Computed values

[ωB97M-V//r2SCAN+rVV10] CH₂/Si(100)-(2×1)-H (one H bonded to each dimer atom), coverage 0.85 per nm², reacted: CH3 (with H from the surface, on Si) (remark: not checked against measurements; other products may be lower): ΔE_ads, reactive, from the gas phase (exothermic < 0) = -5.01 eV